First-principles data

Ag4O(SeO4) (I-4, No. 82) | r²SCAN | formation energy -0.39 eV/atom
Ca2SnSe3 (Imm2, No. 44), start: r²SCAN | GW (G0W0@r2SCAN) | calculated band gap 2.04 eV
alpha-magnesium chloride | DD-RSH-CAM | calculated excess of the least direct gap over the band gap by DD-RSH-CAM 0.00 eV
CaAuAl (Pnma, No. 62) | GGA-PBE | calculated band gap 0.00 eV
K2Ag3Ca3Br11 (Cm, No. 8) | r2SCAN+rVV10 | volume 29.1 Å³/atom
Ti4Ni2P5 (R-3m, No. 166) | r²SCAN | calculated band gap 0.00 eV
Li5AlO4 (Pbca) | r²SCAN | density 2.28 g/cm³ | energy above competing phases -19 meV/atom | cohesive energy 4.67 eV/atom; vs experimental value: Li5AlO4 (phase not stated): density 2.22 g/cm³
Cu2Al2SeS3(100) surface (Pm, No. 6), against: water | DD-RSH-CAM, with the vacuum from r2SCAN+rVV10 | ionisation energy by DD-RSH-CAM 5.87 eV | electron affinity by DD-RSH-CAM 2.93 eV